Simulation summary

Q: What does MACE-MPA-0 (machine-learned potential) give for tetragonal Y2SiS (space group I4_1/amd)?
A: The bulk modulus is 77 GPa.

Q: What does DFT (LDA) give for CsBiSTe (space group R3m)?
A: The bulk modulus is 37 GPa.

Q: What does PET-OMAD-S (machine-learned potential) give for monoclinic Nb5Ti (space group C2/m)?
A: The bulk modulus is 137 GPa.

Task: estimate the SevenNet-l3i5 (machine-learned potential) result for rhombohedral Zr2VTa (space group R-3m) (remark: not the ground state).
Answer: bulk modulus 131 GPa

Task: estimate the DFT-HSE06 result for MnAlSi (space group I4mm).
Answer: bulk modulus 194 GPa

Q: What does DFT-PBEsol give for tetragonal SrCuGa3 (space group I4mm)?
A: The bulk modulus is 66 GPa.

Q: What does PET-OMat-S (machine-learned potential) give for orthorhombic Cd6PtAg (space group Amm2)?
A: The bulk modulus is 70 GPa.

Task: estimate the HISS result for NbW2C2N (space group Amm2).
Answer: bulk modulus 418 GPa

Q: What does PET-OMat-S+D3(BJ) (machine-learned potential) give for tetragonal RbKH2Cl4 (space group I422)?
A: The bulk modulus is 16 GPa.

Task: estimate the PET-OMAD-S (machine-learned potential) result for hexagonal Ag4Pt2InAl (space group P-6m2).
Answer: bulk modulus 123 GPa

Task: estimate the DFT-PBEsol result for tetragonal FrK2TaO4 (space group I-42m).
Answer: bulk modulus 32 GPa

Task: estimate the DFT-PBEsol result for cubic Y3InO (space group Pm-3m).
Answer: bulk modulus 90 GPa